{"compound": "WS₂ (dopant: Ta, doping density: 10^17.1/cm³, growth: 600 °C at anion share 0.3)", "method": "r2SCAN", "remark": "an upper limit", "log₁₀(compensating charge density/cm⁻³)": 12}
{"compound": "crystal of germanium grown at 600 °C with gallium impurities at a density of 10^20.11 cm⁻³", "method": "HSE (25% exact exchange in Si, 33% in Ge) defect energies in mass action", "remark": "an upper limit", "log₁₀(compensating charge density/cm⁻³)": 12}